DFT results

polar o-phase ZrO$_2$ (Pca2_1) doped with Sc on 6.25% of cation sites, with 1.56% of the O sites vacant for charge compensation and a further 1.56% vacant uncompensated, stress-free, one Zr$_{30}$Sc$_2$O$_{62}$ SQS, monodomain, 1 = long axis, 3 = polarization direction with fluorite as the nonpolar reference by LDA (remark: not checked against measurements) => C11 381 GPa, C22 376 GPa, C33 366 GPa, C23 132 GPa, C13 130 GPa, C12 162 GPa
gas-phase dissociation W(NtBu) → W + NtBu by PBE0-D3(BJ)//ωB97X-D3(BJ) (remark: not checked against measurements; a ground state's spin is unsure) => bond dissociation energy D_0 4.97 eV
bcc Mg by TASK (remark: not checked against measurements; the lattice has imaginary phonons at 295 K in one or more functionals) => areal ballistic conductance for transport normal to the (001) plane 0.635 ×10¹⁵ S/m², areal ballistic conductance for transport normal to the (110) plane 0.663 ×10¹⁵ S/m², areal ballistic conductance for transport normal to the (111) plane 0.672 ×10¹⁵ S/m², mean ballistic G/A, averaged over all planes 0.664 ×10¹⁵ S/m²
aqueous reaction Si(OSiH$_3$)$_2$(OH)-NHSiH$_3$ + H$_3$O⁺ (acid hydrolysis of the Si-N bond, silicon oxynitride cluster model), 3 additional explicit H₂O, etchant at 1 mol L⁻¹, associative reaction path by ωB97M-V/C-PCM//B3LYP-D4 (remark: this method missed its lab check; the change with temperature is unreliable; ωB97M-V's Si-N barriers are far below those from measured etch rates) => log10 of the pseudo-first-order Eyring rate constant per bond in s⁻¹ at 80 °C and 1 mol/L etchant 4.7, log10 of the pseudo-first-order Eyring rate constant per bond in s⁻¹ at 160 °C and 1 mol/L etchant 4.3
gaseous ScF2, name: scandium difluoride by ωB97M-V without VV10//ωB97X-D3(BJ) => dipole moment 3.24 D
gaseous PdCp, name: (cyclopentadienyl)palladium by B2GP-PLYP-D3(BJ)//ωB97X-D3(BJ) (remark: not checked against measurements; a structure keeps a stray imaginary mode) => vertical ionization energy 6.90 eV, adiabatic ionization energy 6.76 eV, EA_vert 1.13 eV, adiabatic EA with rearrangement of the anion 1.52 eV
a single W adatom on W(211) by transition-state theory on RPBE with PBEsol's prefactor (remark: the same calculation in r2SCAN+rVV10 missed its lab check on barriers) => jump rate per path along the easiest diffusion direction at 25 °C 0.047 s⁻¹, jump rate per path along the easiest diffusion direction at 100 °C 26 s⁻¹, jump rate per path along the easiest diffusion direction at 250 °C 35000 s⁻¹, jump rate per path along the easiest diffusion direction at 400 °C 1.9e+06 s⁻¹
m-phase ZrO$_2$ (P21/c) containing yttrium at 3.12% and vanadium at 3.12% of all cations, no applied stress, one SQS realization with cell contents Zr$_{30}$YVO$_{64}$ by LDA => mean static relative permittivity at constant strain 20.8, smallest principal component of the clamped static dielectric tensor 16.6, intermediate principal static dielectric constant at constant strain 22.0, greatest principal value of the static relative permittivity tensor at zero strain change 24.0